Calculations on tetragonal USi2 (uranium disilicide) in I41/amd, No. 141 with DFT (r2SCAN) yield a calculated electronic band gap of 0.00 eV.

With hybrid DFT (HSE06), we obtain for a (11-20) film of PbSnTe2 (about 9 Å thick ({110} on the underlying cubic axes), with S for the outermost Te) a calculated electronic band gap of 1.18 eV.

Calculations on the monoclinic Ag5 Cu1 (010) surface in Cm, No. 8 (d_slab = 4.2 Å) with DFT (PBEsol) yield a calculated electronic band gap of 0.00 eV.

With BEEF-vdW, we obtain for tetragonal Ca1 O2 Y2 in I4/mmm, No. 139 a calculated electronic band gap of 0.00 eV.

Calculations on the tetragonal Al3 Ru4 W1 (100) surface in I4/mmm, No. 139 (d_slab = 4.2 Å) with hybrid DFT (HSE06) yield a calculated electronic band gap of 0.00 eV.

With HSE12s, we obtain for the (11-20) surface of TaTi2O6 in P-31m (7.4 Å film) (remark: doubtful: the run may have ended in a false, metastable or unconverged electronic or spin state) a calculated electronic band gap of 0.00 eV.

Calculations on orthorhombic Ag1 Au1 C4 K2 in Pmmm, No. 47 with hybrid DFT (HSE06) yield a calculated electronic band gap of 3.27 eV.

Calculations on the tetragonal Nb8 Ta1 (100) surface in I4/mmm, No. 139 (d_slab = 14.7 Å) with DFT-LDA yield a calculated electronic band gap of 0.00 eV.